Crystal & Symmetry & Functional & Selenium electric field gradient (Vzz) [×10²¹ V/m²] & EFG asymmetry parameter η at the Se site \\
\hline
FeSbSe & P21/c & r2SCAN & -9.17 & 0.26 \\